trirutile VTa2O6
functional: G0W0 from HSE06
minimum spin-conserving direct band gap (HSE06+G0W0): 1.50 eV
spin splitting of the conduction band edge (HSE06+G0W0): 0.00 eV
G0W0 quasiparticle band gap with an HSE06 starting point: 1.50 eV
exchange splitting of the valence band maximum from G0W0 on top of HSE06: 0.00 eV

Ni2MgO4 (I41/amd)
functional: G0W0 from HSE06
minimum spin-conserving direct band gap (HSE06+G0W0): 2.58 eV
spin splitting of the conduction band edge (HSE06+G0W0): 0.62 eV
G0W0 quasiparticle band gap with an HSE06 starting point: 2.21 eV
exchange splitting of the valence band maximum from G0W0 on top of HSE06: 0.87 eV